Simulation summary

tetragonal K2NiH4 in I4/mmm, under +2.25% shear between [001] and [100] by DFT (r2SCAN) → E_strain 0.238 meV/atom, shear stress σs 0.189 GPa
monoclinic Hf2Co3Ni4 in C2/m, -1.6% (010) biaxial strain by SevenNet-l3i5 (machine-learned potential) → E_strain 5.717 meV/atom, average of the two in-plane principal stresses (tension taken as positive) -4.490 GPa
C10H10F6ClN2P in C2/m, +3% shear strain between [100] and [010] by PET-OMAD-S+D3(BJ) (machine-learned potential) → E_strain -0.017 meV/atom, shear stress σs 0.004 GPa
hexagonal K6AsBi in P-6m2, -1% (10-10) biaxial strain by SCAN+rVV10 → E_strain 0.580 meV/atom, average of the two in-plane principal stresses (tension taken as positive) -0.298 GPa